compound	space group	case	observed	theory	remark	result
hexagonal ordered Ge₀.₅Si₀.₅C	P6̄m2	at 4.5 gigapascals	-	r2SCAN+D3(BJ)	-	a 3.129 Å; c lattice constant 6.316 Å; mass density 3.868 g/cm^3; average nearest-neighbor distance 1.807 Å; smallest first-neighbour distance of germanium 1.807 Å; largest Ge–ligand distance in the first coordination shell 1.807 Å
rhombohedral ordered InAs₀.₄Sb₀.₆	R3m	-	InAs0.4Sb0.6 (alloy, F-43m): optical gap = 0.1 eV (298 K, approximate composition of gap minimum; may be raised by Moss-Burstein shift, optical absorption)	HSE12s	-	calculated band-gap energy 0.00 eV
tetragonal ordered Rb₁.₅K₀.₅O	P4̄m2	-	-	WC	-	V/N 24.1 A^3/atom
tetragonal BaTiN₂	P4/nmm	-	-	PET-OMAD-S (machine-learned potential)	without LO-TO splitting	highest-frequency Γ mode without LO–TO splitting 762 1/cm
1T-VS2	P-3m1	+2.4% uniaxial strain along [11-20]	-	DFT (LDA)	doubtful	lowest Γ-point phonon frequency excluding acoustic modes (imaginary reported as negative) 251.4 1/cm
V2B3	Cmcm	-	-	DFT-r2SCAN	without LO-TO splitting	highest-frequency Γ mode without LO–TO splitting 934 1/cm
orthorhombic Sc₃Sb₂Se	Immm	uniaxial [100] strain of -3.6%, laterally clamped	-	DFT-PBEsol	without LO-TO splitting	highest-frequency Γ mode without LO–TO splitting 268 1/cm
trigonal CdZn₃S₃Te	P3m1	-	-	DFT-r2SCAN	without LO-TO splitting	highest-frequency Γ mode without LO–TO splitting 333 1/cm
tetragonal Pt₂Cu₅Ni	I4/mmm	-	-	WC	-	mean density of states in a window of roughly ±0.4 eV centred on E_F 0.884 states/eV per atom
cubic PtPN	P2₁3	-	-	DFT-PBEsol	-	effective mass of electrons 0.50 m0
Ag7Pt	Fm-3m	on the lattice of Rh7Pt	-	HSEsol	-	calculated band-gap energy 0.00 eV
Pd2AuCu	P4/mmm	-	-	DFT-PBEsol	-	basal-plane ρλ 7.787 10⁻¹⁶ Ω m²; bulk resistivity × MFP, c direction 12.15 10⁻¹⁶ Ω m²
rhombohedral PdPbF₆	R3̄	(0001) plane strained biaxially by -2%	-	DFT-PBEsol	-	static dielectric constant 9.9
tetragonal Ca₈Zn₃Ag	P422	-	-	DFT-PBEsol	-	mean density of states in a window of roughly ±0.4 eV centred on E_F 0.869 states/eV per atom
orthorhombic La₂SeO₅	Aem2	at 2 gigapascals	-	DFT-HSE06	-	calculated minimum direct energy gap 4.815 eV
white tin (tin)	-	under uniaxial strain of +0.5% in the [100] direction	-	GFN1-xTB (tight binding)	doubtful: this method may have relaxed the cell to another structure than the given one	E_strained − E_unstrained -114.3 meV atom⁻¹; uniaxial stress (+ tensile, − compressive) -13.57 GPa
PdO2	P-3m1	on the lattice of NiO2	-	HSE06+D3(BJ)	-	calculated band-gap energy 2.64 eV
orthorhombic KZrF₅	Immm	(001) plane strained biaxially by -1%	-	r2SCAN+SOC	-	E_strained − E_unstrained 1.459 meV atom⁻¹; average of the two in-plane principal stresses (tension taken as positive) -1.193 GPa
SrCaLa4In2N2	I4/mmm	+3.6% uniaxial strain along [110]	-	DFT-HSE06	-	calculated band-gap energy 0.00 eV
trigonal RuCoPbO₆	P312	at 2 gigapascals	-	DFT-r2SCAN	-	V/N 11.6 A^3/atom
Pb8SSe6Te	Cmmm	-	-	DFT-r2SCAN	-	ΔH_f -0.65 eV/atom
tetragonal LaIr₂B₂N	I4/mmm	-	-	DFT-r2SCAN	-	V/N 12.8 A^3/atom
rhombohedral Hf₂AlC	R3̄m	constrained to the Hf₂GaC lattice	-	DFT-r2SCAN	-	average nearest-neighbor distance 2.425 Å; average nearest-neighbor distance at the 12-coordinate Al site 3.102 Å
PbSn	R-3m	-3% uniaxial strain along [1-100]	-	DFT (LDA)	-	lowest Γ-point phonon frequency excluding acoustic modes (imaginary reported as negative) 22.19 1/cm